Calculated properties

1. monoclinic ScGa3Se4Te2 (C2, No. 5): BEEF-vdW formation energy -0.5 eV/atom
2. orthorhombic TaPd2 (Immm, No. 71), (100) biaxial strain, ε = -2.25%: r²SCAN (remark: without LO-TO splitting) highest zone-center phonon frequency 223 cm-1
3. NaCdP (P63/mmc): GAM mean electron effective mass 0.06 m_e
4. HfV2S4Se2 (P-3m1): LDA net magnetic moment 0.1 μB/atom